Calculated properties

With r2SCAN meta-GGA, we obtain for orthorhombic zirconium monoboride (space group #62) a ⟨ε2^inter⟩ (800–2500 nm) of 15.
Calculations on SmMnB4 (space group Pbam) with r2SCAN meta-GGA yield an average Bader charge of Sm of 1.61 e, an average Bader charge of Mn of 0.73 e and an average Bader charge of B of -0.58 e.
With r2SCAN meta-GGA, we obtain for orthorhombic Hf2Cu2Sn (space group #65) a shear modulus of 54.4 GPa, a Young's modulus of 143 GPa, a Poisson's ratio σ of 0.31, a ρ of 11.4 g/cm³, an inverse volume compressibility of 125 GPa and a universal anisotropic index of 0.99.
With r2SCAN meta-GGA, we obtain for Ta (space group P63/mmc) a density of states at the Fermi level of 0.45 per eV per atom.